Computed values

formula & symmetry & functional & result \\
\hline
RbLiPb2Te3 & R3m & r²SCAN & ρ 5.99 g/cm³; energy relative to the most stable decomposition products 21 meV atom⁻¹; E_coh per atom 2.92 eV atom⁻¹ \\
Li3Tl & Fm-3m & GGA-PBEsol & temperature coefficient of the phonon-limited resistivity at 300 K 0.37 % per K; phonon-limited resistivity–density product at 300 K 76.7 μΩ cm g/cm³ \\